Calculated properties

## glassy InGaZnO4, O atom (neighbours Zn at 1.88 Å (which has 4 O), Zn at 1.89 Å (3 O), In at 2.18 Å (6 O); 2.64 Å from the defect) at interstitial H (charge -1; as H on metal; nearest metals Ga at 1.6 Å, Zn at 1.8 Å, Zn at 2.9 Å, Zn at 3.2 Å and Zn at 3.3 Å)
HSE06 on r2SCAN geometries results
remark: such values missed their lab check; a learned potential made the glass; the structure isn't a minimum in HSE06; usually not the lowest form at this charge
C_Q (e²qQ/h) of ¹⁷O: 4.29 MHz
quadrupolar asymmetry parameter η_Q: 0.10